Computed values

Within r²SCAN, SrAgSn in Imm2 is found to have a states at Fermi level with spin-orbit coupling of 0.33 per eV per atom.
NbCo in Pnma was studied in r²SCAN, where its resistivity times mean free path along worst axis equals 34.7 ×10⁻¹⁶ Ω m².
PtCrTe4 in P2/m was studied in r²SCAN+rVV10 (remark: metallic, and in good metals electrons carry most of the heat), where its bulk over shear modulus equals 2.34, its longitudinal sound speed equals 3.00 km/s, its transverse sound speed equals 1.57 km/s, its mean sound speed equals 1.75 km/s, its Debye temperature equals 177 K and its minimum lattice thermal conductivity equals 0.39 W/(m K).
Hf4FeN2 in Cmcm was studied in r²SCAN, where its magnetic moment equals 0.0 μB/atom.